Computed values

Crystal	Symmetry	Theory	Result	measured
Ba2Cs2SbP	#35	r²SCAN+rVV10	net magnetic moment 0.0 μB/atom	-
WO3	#122	r²SCAN+U	electronic permittivity 4.36; lowest optical vibration 8 cm⁻¹; highest vibration at Γ, with the longitudinal shift 1006 cm⁻¹; largest principal refractive index 2.09; largest principal Born charge of W 12.67 e	WO3 (P21/c): electronic permittivity 5 (300 K)
K2CdBr2Cl2	Ama2	r²SCAN+rVV10	density 3.15 g/cm³; energy above competing phases 55 meV/atom; cohesive energy 2.96 eV/atom	-
SnRaSeS2	#63	HSE06+D3	net magnetic moment 0.0 μB/atom	-